First-principles data

Within r²SCAN on r²SCAN+rVV10 geometries, a Cl atom (in AlCl2; bonded to Al) of reacted AlCl3 (split into AlCl2 (on Ga and N) and Cl (on Ga)) on bare GaN(10-10) (coverage 1.01 per nm²) (remark: other products may be lower) is found to have a Q_Bader of Cl (ground state) of -0.80 e, an atoms-in-molecules (AIM) charge on Cl with the core vacancy present and its charge counted of 0.00 e and a core-hole-induced increase in the adsorbate's Bader electron count (overestimates CT) of 0.18. Within HSE06 on r²SCAN geometries, an H on metal at an O vacancy holding one H (charge +1) in amorphous Ga-Zn-O with Ga:Zn = 1:1 (remark: such values missed their lab check, which had only other elements; a learned potential made the glass; some sites include a lasting rearrangement of the glass) is found to have a mean magnitude of the ²H quadrupolar coupling constant C_Q over 24 sites of 0.073 MHz, an unsigned quadrupolar coupling C_Q of the ²H nucleus, lowest value among 24 sites of 0.049 MHz, a maximum magnitude of the ²H quadrupolar coupling constant C_Q over 24 sites of 0.109 MHz, a 1σ spread in the magnitude of C_Q(²H) across 24 sites of 0.014 MHz, a ²H NQCC magnitude abs(C_Q), averaged over the 11 sites where it is bonded to 1 Ga and 1 Zn of 0.075 MHz and a size of the quadrupole coupling C_Q of ²H, mean over the 6 sites where it's bonded to 2 Zn of 0.076 MHz. Within ωB97M-V/SMD//B3LYP-D4, the intermediate in the aqueous cleavage of the Ge-O bond of Ge(OH)3-OSiH3 (a cluster model of SiGe's oxide) by F⁻ (no further explicit waters, etchant at 1 mol/L, associative path; at this point: adduct) is found to have a Wiberg bond order (WBO) of the germanium–oxygen bond to the leaving group of 0.58, an IAO-derived charge of the germanium center of 1.75 e, an intrinsic atomic orbital (IAO) charge of the departing oxygen of -1.02 e and a Wiberg bond index of the newly formed Ge–F bond of 0.44. an iron adatom on ruthenium (10-10) was studied in transition-state theory on RPBE with PBEsol's prefactor (remark: the same calculation in r2SCAN+rVV10 missed its lab check on barriers; the slab's magnetism may be an artefact), where its jump rate per path along the easiest diffusion direction at 25 °C equals 3.8e+08 s⁻¹, its jump rate per path along the easiest diffusion direction at 100 °C equals 2.9e+09 s⁻¹, its jump rate per path along the easiest diffusion direction at 250 °C equals 2.9e+10 s⁻¹ and its jump rate per path along the easiest diffusion direction at 400 °C equals 1e+11 s⁻¹. Pt at an interstitial site in alpha-aluminum(III) oxide in No. 167 (charge -1, spin 1/2, about C1 symmetry, nucleus: O with 3 Al at 1.77 to 1.95 Å, 2.68 Å from the atom with the most spin) was studied in r²SCAN on HSE06 geometries (remark: this charge is never the stable one; in a test radical the isotropic part was over 25% off the all-electron value), where its a_iso(¹⁷O) equals -33.7 MHz and its electron–nuclear dipolar coupling constant T for ¹⁷O (A∥ = A_iso + 2T) equals -2.76 MHz. gaseous ZnH(OiPr) (name: hydrido(isopropoxo)zinc) was studied in binary-encounter-Bethe (BEB) theory on Hartree-Fock orbitals with an ωB97M-V threshold (remark: this method missed its lab check), where its maximum total electron ionization cross section σ_max equals 12.5 Å². A pair made of a Te substitutional on P and H at an interstitial site in zinc-blende gallium monophosphide in No. 216 (charge +1, spin 1/2, about Cs symmetry, nucleus: P with 4 Ga at 2.36 Å, 2.36 Å from the atom with the most spin) was studied in HSE06 hybrid DFT (remark: this charge is never the stable one), where its Voronoi spin population of the atom equals 0.039 electrons, its s-orbital spin population in the atom's PAW sphere equals 0.003 electrons, its PAW-sphere p spin population of the atom equals 0.016 electrons and its N_d↑ − N_d↓ in the atom's PAW sphere equals 0.002 electrons. A Co substitutional on Al in rhombohedral perovskite lanthanum aluminium oxide (net magnetization 3 μB (q = -1), 2 μB (q = -2)) was studied in DD-r²SCAN, where its charge-state transition level (1-/2-) referenced to the VBM equals 5.83 eV and its charge-state transition level (1-/2-) under the CBM equals 0.41 eV. Within LAK on r²SCAN geometries, a Zn atom (bonded to 3 O; to 4 O without the defect; 2.07 Å from the defect) at an O vacancy (charge 0; the missing O was bonded to 1 Ga and 2 Zn; nearest metals Ga at 1.5 Å, Zn at 1.5 Å, Zn at 2.1 Å, Ga at 3.2 Å and Zn at 3.4 Å) in amorphous Ga-Zn-O with Ga:Zn = 1:2 (remark: such values missed their lab check; a learned potential made the glass) is found to have a ⁶⁷Zn C_Q of 26.3 MHz. Within LAK on r²SCAN geometries, an O atom (bonded to 3 In and 1 Zn; 3.29 Å from the defect) at interstitial H (charge +1; as a hydroxyl; nearest metals Zn at 2.5 Å, Zn at 2.6 Å, Zn at 2.6 Å, Zn at 2.7 Å and Zn at 2.9 Å) in amorphous In-Zn-O with In:Zn = 1:2 (remark: such values missed their lab check; a learned potential made the glass) is found to have an electric quadrupole coupling constant C_Q of the O-17 nucleus of 1.92 MHz. The recoil ejection of SiCl from the surface of Cl/Si0.5Ge0.5(100)-(2×1) at a coverage of 1 Cl per dimer atom (Si at z_top − 2.10 Å (z_top = highest atom), SiCl kicked as one unit along the outward normal, bonded to the surface via 2 Si-Si and 1 Si-Ge, A = 1.22 nm², T = 0 K, 8.721 eV recoil, single trajectory) was studied in r²SCAN molecular dynamics, where its kinetic energy of SiCl along the surface normal at t = 10.03 fs equals 7.80 eV, its kinetic energy of SiCl along the surface normal at t = 21 fs equals 5.80 eV, its kinetic energy of SiCl along the surface normal at t = 35.45 fs equals 3.52 eV, its kinetic energy of SiCl along the surface normal at t = 53.68 fs equals 2.36 eV, its kinetic energy of SiCl along the surface normal at t = 72.28 fs equals 1.79 eV and its kinetic energy of SiCl along the surface normal at t = 94.2 fs equals 1.36 eV. Within r²SCAN+rVV10, the reaction Al(NH2)* + F* + NH3(g) → Al(NH2)2* + HF(g) at the added Al atom (originally bonded to 5 F) on AlF3/α-AlF3(01-12) with one AlF3 unit added (cell area 1.92 nm²) (remark: not checked against measurements) is found to have a reaction energy of ligand uptake of 0.47 eV. Within r2SCAN meta-GGA, an Au substitutional on Ga in β-gallium sesquioxide (Ga site type: 6 × O at mean 2.00 Å, spin polarization 0 μB at q = 0 and 1 μB at q = -1) (remark: the host also self-traps holes; such energies were too low in their lab check) is found to have a classical (Franck-Condon) emission energy for radiative hole capture at charge -1 of 1.26 eV. an O vacancy with added Cl near the interface of orthorhombic Hf0.5Zr0.5O2(100) on amorphous Al2O3 (z = 0.0 Å into amorphous Al2O3, with z = 0 at interface 1) was studied in TASK (remark: one site in one model; one charge is only metastable; involves a charge at which the stack's own anions bond to each other; the same calculation in HSE06 missed its lab check), where its defect charge transition energy (+3/+2) above the valence band edge of orthorhombic Hf0.5Zr0.5O2 equals -0.35 eV. Within PBEsol ΔSCF on r²SCAN geometries, a Nb substitutional on Mo in molybdenite (moly disulfide) in No. 194 (2H polytype, at the measured lattice, charge -1, atom: S with 2 Mo at 2.41 Å and 1 Nb at 2.44 Å, 2.4 Å from the defect) (remark: such values missed their lab check, which had only other elements) is found to have a S 2p BE shift vs. pristine crystal of -0.64 eV. Within LAK ΔSCF on r²SCAN geometries, an O atom (of a hydroxyl; neighbours Ga at 1.86 Å (which has 4 O), Ga at 2.04 Å (5 O); H at 1.007 Å; 1.01 Å from the defect) at interstitial H (charge +1; as a hydroxyl; nearest metals Ga at 2.3 Å, Ga at 2.5 Å, Zn at 2.6 Å, Ga at 2.6 Å and Zn at 3.1 Å) in amorphous Ga-Zn oxide (Ga:Zn = 5:1) (remark: a learned potential made the glass; without the cell's charged background, about 0.2 eV higher per unit of positive charge) is found to have a ΔBE(O 1s) relative to the O mean in the defect-free film of 1.01 eV. Within rev-vdW-DF2, the reaction Ni(tmeda)Cl2* → NiCl2* + tmeda* on Ni/Si-terminated NiSi(111) precovered with 5.2 CH3 per nm² (1.54 nm² cell, tmeda: tetramethylethylenediamine) (remark: this method missed its lab check on clean surfaces' barriers; the clean surface's value is doubtful; DFT didn't follow the whole path; it binds differently on the clean surface) is found to have a ΔE_TS relative to the clean surface (gas-phase reference for both) of 2.19 eV. Within rev-vdW-DF2, Fe on Zr's site in free-standing monolayer 1T-ZrS2 (remark: one charge is never the lowest in HSE06 (negative U); such values missed their lab check) is found to have a charge-state transition level (1+/0) referenced to the VBM of 0.27 eV, a charge-state transition level (1+/0) under the CBM of 0.87 eV, an ε(+1/0) vs. vacuum of -6.33 eV, a charge-state transition level (0/1-) referenced to the VBM of 0.70 eV, a charge-state transition level (0/1-) under the CBM of 0.44 eV and an ε(0/-1) vs. vacuum of -5.90 eV. a Si vacancy with added 3 H near the interface of amorphous SiO2 on amorphous InGaZnO4 (z = 1.8 Å into amorphous SiO2, with z = 0 at interface 1) was studied in HSE06 hybrid DFT (remark: one site in one model), where its spin-only total magnetic moment of the supercell, charge state 0 equals 1 Bohr magnetons and its max. Hirshfeld spin per atom (O, q = 0) equals 0.92 Bohr magnetons. Within HSE06 ΔSCF on r²SCAN geometries, an In atom (with a share of the trapped electrons; neighbours O at 2.14, 2.29, 2.37 and 2.49 Å; H at 2.03 Å; nearest metal Ga at 2.77 Å; 1.65 Å from the defect) at an O vacancy holding one H (charge -1; as H on metal; the missing O was bonded to 1 In and 2 Ga; nearest metals In at 1.7 Å, Ga at 1.9 Å, Ga at 2.4 Å, In at 3.2 Å and Ga at 3.4 Å) in amorphous In-Ga-O with In:Ga = 2:1 (remark: not checked against measurements; a learned potential made the glass; it may ionize in a larger cell; metals trap two of the electrons, and in HSE06 such forms are almost never as stable as charge +1; without the cell's charged background, about 0.2 eV higher per unit of positive charge) is found to have a ΔBE(In 3d) relative to the In mean in the defect-free film of -0.34 eV. Within r2SCAN meta-GGA, Se on O's site in monoclinic ZrO2 in P21/c (charge +2, on the O site with 3 Zr at 2.05 to 2.16 Å) (remark: such values missed their lab check) is found to have an O 1s binding energy shift relative to defect-free bulk in the initial-state approximation (single atom 2.3 Å from the defect centre) of 1.77 eV, an O 1s binding energy shift relative to defect-free bulk in the initial-state approximation (single atom 2.4 Å from the defect centre) of 0.83 eV, an O 1s binding energy shift from the defect-free crystal in the initial-state approximation, for one atom 2.7 Å from the defect centre (lower value of 2 site types at this distance) of 0.54 eV, an O 1s BE shift vs. defect-free bulk in the initial-state approximation (single atom 2.7 Å from the defect centre, higher-valued of 2 environments at this distance) of 0.68 eV, an O 1s binding energy shift from the defect-free crystal in the initial-state approximation, for one atom 2.8 Å from the defect centre (lower value of 2 site types at this distance) of 0.09 eV and an O 1s BE shift vs. defect-free bulk in the initial-state approximation (single atom 2.8 Å from the defect centre, higher-valued of 2 environments at this distance) of 0.48 eV. the product complex of the gas-phase abstraction Ru(Me-amd)2(CO)2 + OH → Ru(CH3NC(CH3)NCH2)(Me-amd)(CO)2 + H2O (doublet; Me-amd: N,N'-dimethylacetamidinate) was studied in ωB97X-D3(BJ), where its r(C–H) of the scissile bond equals 2.92 Å, its Mayer bond order (MBO) of the C–H bond cleaved during the reaction equals 0.00, its O–H distance (bond formed in the reaction) equals 0.97 Å and its MBO of the O–H bond that forms in the reaction equals 0.99. Within HSE06 hybrid DFT, a Si dangling bond (backed by two O and one Si) with added O near the interface of SiO2 on Si(001) (model 2) (z = 0.9 Å into amorphous SiO2, with z = 0 at interface 1) (remark: one site in one model; a nearby site is lower; a lower state of another sort isn't counted; the site was built around H, so may be tight; a lower structure may be missing; the passivant also bonds to other atoms; not checked against measurements) is found to have a detachment energy of oxygen as a free atom, with the charge state staying at 0 of 6.66 eV and a detachment energy of oxygen as a free atom, with the charge state staying at -1 of 7.03 eV. A pair made of a Sn substitutional on Hf and a W substitutional on Hf in monoclinic hafnium(IV) oxide in No. 14 (charge +1, spin 1/2, about C1 symmetry, nucleus: O with 1 W at 1.97 Å and 2 Hf at 2.10 to 2.17 Å, 1.97 Å from the atom with the most spin) was studied in r²SCAN on HSE06 geometries, where its quadrupolar coupling constant χ of oxygen-17 equals -2.77 MHz and its Voronoi spin population of the atom equals 0.037 electrons. Within r2SCAN meta-GGA, a Ga atom (bonded to 5 O; 3.09 Å from the defect) at interstitial H (charge -1; as H on metal; nearest metals In at 1.8 Å, In at 3.0 Å, Ga at 3.1 Å, Ga at 3.2 Å and Ga at 3.2 Å) in amorphous In-Ga-Zn oxide (In:Ga:Zn = 1:4:1) (remark: such values missed their lab check; a learned potential made the glass; usually not the lowest form at this charge; includes a lasting rearrangement of the glass) is found to have a ⁷¹Ga quadrupole coupling constant (C_Q) of -19.3 MHz and a quadrupole asymmetry parameter η of 0.63. Within r²SCAN molecular dynamics, one impact of a neutral 5 eV H atom on Si(100)-(2×1):H with one H per dimer Si atom (impinging along the normal, aimed 0.1 Å from the highest Si, with the line 0.58 Å from an H atom 1.4 Å over the top and 0.10 Å from an Si atom in the top level, surface at 0 K, depths below the host's highest atom (above it negative)) (remark: the total energy wasn't well conserved; one trajectory, not a mean) is found to have a potential energy change at 11.9 fs of 2.38 eV, a potential energy change at 14.9 fs of 0.92 eV, a potential energy change at 22 fs of 2.82 eV, a potential energy change at 29.4 fs of 2.41 eV, a potential energy change at 36.9 fs of 3.11 eV and a potential energy change at 44.8 fs of 2.35 eV. Within r2SCAN meta-GGA, an O atom (bonded to 1 In and 3 Zn; 3.23 Å from the defect) at an O vacancy holding one H (charge +1; as H on metal; the missing O was bonded to 2 In, 1 Ga and 1 Zn; nearest metals Zn at 2.0 Å, In at 2.2 Å, In at 2.3 Å, Ga at 2.5 Å and In at 3.3 Å) in a-In–Ga–Zn–O with cation ratio In:Ga:Zn = 1:2:1 (remark: such values missed their lab check; a learned potential made the glass; the sign means little, as η is near 1) is found to have an electric quadrupole coupling constant C_Q of the O-17 nucleus of -2.25 MHz and a quadrupole asymmetry parameter η of 0.91. F_i at the Ga-terminated core of the 30° Shockley partial in gallium monoarsenide in No. 216 (Burgers vector 1/6⟨112⟩, line along ⟨110⟩, glide plane (111), core structure: glide set, with its core atoms paired along the line, one defect per 16.0 Å of line) was studied in HSE06 on r²SCAN geometries (remark: not checked against measurements), where its most stable charge state at the dislocation core with the Fermi level at mid-gap equals 1 e, its ground-state charge of the defect in bulk material away from the dislocation, E_F at the middle of the band gap equals -1 e and its ε(+1/-1) − E_VBM in the bulk equals 0.23 eV. the oxidative addition reaction Ir(Me-amd)(CO)(g) + H2O(g) → IrH(Me-amd)(OH)(CO)(g) (Me-amd: N,N'-dimethylacetamidinate) was studied in PBE0-D3(BJ)//ωB97X-D3(BJ) (remark: the same calculation in ωB97M-V missed its lab check on transition metals' reaction enthalpies), where its enthalpy change from reactants to products at 298 K equals -120.5 kJ/mol. Within ωB97M-V//ωB97X-D3(BJ), the gas-phase dissociative electron attachment e⁻ + AsMe2(NHtBu) → AsMe2 + NHtBu⁻ (remark: not checked against measurements) is found to have a 0 K thermochemical threshold energy of 1.98 eV. the reaction CH2CHCH(CH2)O* → CH2CHCHCH2* + O* on Ir(100) was studied in harmonic transition-state theory on r²SCAN+rVV10//rev-vdW-DF2 (remark: the same calculation in rev-vdW-DF2 missed its lab check on barriers), where its log10 of the rate constant of the forward reaction in s⁻¹ at 200 °C equals 6.4, its log10 of the rate constant of the forward reaction in s⁻¹ at 300 °C equals 7.7, its log10 of the rate constant of the forward reaction in s⁻¹ at 400 °C equals 8.6 and its log10(k_rev/s⁻¹) at 300 °C, per site at unit coverages equals 1.2. Within r2SCAN meta-GGA, an Ir substitutional on Ga in gallium aluminum phosphide Ga3AlP4 in No. 215 (chemically ordered alloy) (remark: this charge state isn't settled) is found to have a nearest-neighbor Ir-P distance (charge state 0) of 2.29 Å, a magnitude of the Ir displacement from its lattice site for defect charge 0 of 0.21 Å, a nearest-neighbor Ir-P distance (charge state -1) of 2.32 Å, a magnitude of the Ir displacement from its lattice site for defect charge -1 of 0.01 Å, a nearest-neighbor Ir-P distance (charge state -2) of 2.30 Å and a magnitude of the Ir displacement from its lattice site for defect charge -2 of 0.17 Å.